Computed values

rev-vdW-DF2 predicts that the reaction CCHCCHCO* → CHCCHC* + CO* on Ru(0001) (remark: not checked against measurements) has a ΔE$_r$ (each adsorbed species calculated separately) of -0.39 eV.